{"compound": "amorphous SiOCN containing 11 atomic percent hydrogen (modeled as Si40O40N18C10H14)", "system": "reaction Si-O + HCl → Si-Cl + H-O of one molecule with one Si-O bond, single reaction site chosen for low ETS and low E_product, 1.63 Å bond, first shell of attacked Si: 4 O, of leaving O: 2 Si, θ(Si–O–Si) = 144°", "method": "rev-vdW-DF2 on r2SCAN+rVV10 geometries", "remark": "not checked against measurements; the glass is a bond-switching model", "ΔE(free molecule + empty glass → pre-reaction complex) [eV]": -0.54}
{"compound": "a-SiC:H (42 at.% H, Si40C44H60)", "system": "reaction Si-CH3 + H2S → Si-SH + CH4 of one molecule with one Si-CH3 bond, bond length 1.89 Å, site chosen for a low product, attacked atom Si (4 C), leaving atom C (3 H, 1 Si, at 104°, 109° and 122° to the bond)", "method": "rev-vdW-DF2 on r2SCAN+rVV10 geometries", "remark": "not checked against measurements; the glass is a bond-switching model", "ΔE(free molecule + empty glass → pre-reaction complex) [eV]": 0.01}
{"compound": "amorphous GeS2", "system": "reaction S-S + CH3OH → S-OCH3 + H-S of one molecule with one S-S bond, at one 2.05 Å bond picked as typical, with the attacked S bonded to 1 S and 1 Ge, and the leaving S to 1 S and 1 Ge at an angle of 101° to the bond", "method": "rev-vdW-DF2 on r2SCAN+rVV10 geometries", "remark": "not checked against measurements; a learned potential made the glass", "ΔE(free molecule + empty glass → pre-reaction complex) [eV]": -0.21}
{"compound": "amorphous Hf2Si2O5N2 network", "system": "reaction Hf-O + NH3 → Hf-NH2 + H-O of one molecule with one Hf-O bond, one typical scissile bond (2.33 Å), attack at Hf bearing 5 O and 2 N, leaving-group O attached to 1 Si and 2 Hf at 87° and 108° to the scissile bond", "method": "PBE0-D3(BJ) on r2SCAN+rVV10 geometries", "remark": "not checked against measurements; a learned potential made the glass; other bonds change too; the search is unsure in glasses with a metal", "ΔE(free molecule + empty glass → pre-reaction complex) [eV]": 0.02}
{"compound": "amorphous silicon oxycarbide with 9% C and no H (modelled as Si42C10O64)", "system": "reaction Si-C + HBr → Si-Br + H-C of one molecule with one Si-C bond, at one 1.89 Å bond picked as typical, with the attacked Si bonded to 2 O and 2 C, and the leaving C to 4 Si at angles of 82°, 112° and 120° to the bond", "method": "r2SCAN+rVV10", "remark": "not checked against measurements; the glass is a bond-switching model", "ΔE(free molecule + empty glass → pre-reaction complex) [eV]": -0.43}
{"compound": "amorphous GeSe2 network", "system": "reaction Se-Se + H2 → Se-H + H-Se of one molecule with one Se-Se bond, at one 2.41 Å bond picked for a low transition state, with the attacked Se bonded to 1 Ge and 1 Se, and the leaving Se to 1 Se and 1 Ge at an angle of 96° to the bond", "method": "rev-vdW-DF2 on r2SCAN+rVV10 geometries", "remark": "not checked against measurements; a learned potential made the glass", "ΔE(free molecule + empty glass → pre-reaction complex) [eV]": 0.15}
{"compound": "amorphous Ga2O3 network", "system": "reaction Ga-O + NH3 → Ga-NH2 + H-O of one molecule with one Ga-O bond, single reaction site chosen for low ETS and low E_product, 1.79 Å bond, first shell of attacked Ga: 4 O, of leaving O: 2 Ga, θ(Ga–O–Ga) = 103°", "method": "rev-vdW-DF2 on r2SCAN+rVV10 geometries", "remark": "not checked against measurements; a learned potential made the glass; other bonds change too; the search is unsure in glasses with a metal; includes a lasting rearrangement of the glass", "ΔE(free molecule + empty glass → pre-reaction complex) [eV]": -1.06}
{"compound": "hydrogenated amorphous silicon carbonitride (SiCN:H) with 21% H (modelled as Si46N32C26H28)", "system": "reaction Si-H + H2 → Si-H + H2 of one molecule with one Si-H bond, at one 1.49 Å bond picked for a low transition state, with the attacked Si bonded to 1 H, 1 N and 2 C, and the leaving H to 1 Si", "method": "rev-vdW-DF2 on r2SCAN+rVV10 geometries", "remark": "not checked against measurements; the glass is a bond-switching model; this glass's gap and easiest reactions may be those of defects", "ΔE(free molecule + empty glass → pre-reaction complex) [eV]": -0.18}
{"compound": "C96H54 model of a-C:H at 36 at% H", "system": "reaction C=C + HBr → C(Br)-CH of one molecule with one C=C bond, at a representative 1.32 Å double bond between two C, attacked C bonded to 3 C, the second C to 3 C at angles of 116° and 126° to the bond", "method": "r2SCAN on r2SCAN+rVV10 geometries", "remark": "not checked against measurements; the glass is a bond-switching model", "ΔE(free molecule + empty glass → pre-reaction complex) [eV]": -0.04}
{"compound": "amorphous LaAlO3 network", "system": "reaction La-O + CH3OH → La-OCH3 + H-O of one molecule with one La-O bond, single typical site, bond length 2.68 Å, first shell of target La: 6 O, of leaving O: 1 Al and 3 La, angles to the bond at O: 92°, 100°, 141°", "method": "r2SCAN on r2SCAN+rVV10 geometries", "remark": "not checked against measurements; a learned potential made the glass; other bonds change too; the search is unsure in glasses with a metal", "ΔE(free molecule + empty glass → pre-reaction complex) [eV]": 2.30}
{"compound": "borophosphosilicate glass (Si28B6P4O75, B:P:Si = 3:2:14)", "system": "reaction Si-O + HBr → Si-Br + H-O of one molecule with one Si-O bond, at one 1.62 Å bond in a linkage with Si–O–B angle 123°, chosen for a low saddle-point energy, nearest neighbours 4 O for the attacked Si and 1 B plus 1 Si for the leaving O", "method": "rev-vdW-DF2 on r2SCAN+rVV10 geometries", "remark": "not checked against measurements; the glass is a bond-switching model", "ΔE(free molecule + empty glass → pre-reaction complex) [eV]": -0.23}
{"compound": "amorphous As2Se3 network", "system": "reaction As-As + HF → As-F + H-As of one molecule with one As-As bond, one 2.46 Å bond taken as representative, with the attacked As bonded to 2 Se and 1 As and the leaving As bonded to 2 Se and 1 As at angles of 88° and 105° to the bond", "method": "PBE0-D3(BJ) on r2SCAN+rVV10 geometries", "remark": "not checked against measurements; a learned potential made the glass", "ΔE(free molecule + empty glass → pre-reaction complex) [eV]": -0.40}
{"compound": "normal-density amorphous SiO2 generated by bond switching", "system": "reaction Si-O + HBr → Si-Br + H-O of one molecule with one Si-O bond, scission of a representative 1.6 Å bond, with 4 O around the attacked silicon and 2 Si subtending 147° at the leaving oxygen", "method": "PBE0-D3(BJ) on r2SCAN+rVV10 geometries", "remark": "not checked against measurements; the glass is a bond-switching model", "ΔE(free molecule + empty glass → pre-reaction complex) [eV]": -0.01}
{"compound": "BSG dielectric containing four boron atoms per 15 silicon atoms (represented by Si30B8O72)", "system": "reaction Si-O + NH3 → Si-NH2 + H-O of one molecule with one Si-O bond, at one 1.63 Å bond picked for a low transition state and for a low product, with the attacked Si bonded to 4 O, and the leaving O to 1 B and 1 Si at an angle of 137° to the bond", "method": "PBE0-D3(BJ) on r2SCAN+rVV10 geometries", "remark": "not checked against measurements; the glass is a bond-switching model", "ΔE(free molecule + empty glass → pre-reaction complex) [eV]": -0.27}
{"compound": "amorphous InGaZnO4 network", "system": "reaction In-O + H2 → In-H + H-O of one molecule with one In-O bond, one In–O bond (2.2 Å, chosen for a low saddle-point energy), In under attack 5-fold coordinated by O, leaving O shared by 2 Zn and 2 In at 103°, 104° and 105° to the bond", "method": "r2SCAN on r2SCAN+rVV10 geometries", "remark": "not checked against measurements; a learned potential made the glass; other bonds change too; the search is unsure in glasses with a metal; includes a lasting rearrangement of the glass", "ΔE(free molecule + empty glass → pre-reaction complex) [eV]": 1.06}
{"compound": "amorphous GeO2 network", "system": "reaction Ge-O + HBr → Ge-Br + H-O of one molecule with one Ge-O bond, scission of a representative 1.75 Å bond, with 4 O around the attacked germanium and 2 Ge subtending 135° at the leaving oxygen", "method": "PBE0-D3(BJ) on r2SCAN+rVV10 geometries", "remark": "not checked against measurements; a learned potential made the glass", "ΔE(free molecule + empty glass → pre-reaction complex) [eV]": -0.46}